Computed values

With DD-r2SCAN, we obtain for a Si interstitial (Si_{i}) in β-SiC (net spin 0 μB at charge +4 and 1 μB at charge +3) a (4+/3+) level relative to the valence band maximum of 1.65 eV and a (4+/3+) level's depth below the conduction band minimum of 0.95 eV.
With DFT-HSE06, we obtain for Sb on Hf's site in HfZrO4 (space group Pc) (net spin 1 μB at charge -2 and 0 μB at charge -3, in a metastable form at charge -3) (remark: one charge is never the lowest (negative U); the same atoms are lower as another defect) a (2−/3−) level relative to the valence band maximum of 4.95 eV and a (2−/3−) level's depth below the conduction band minimum of 0.67 eV.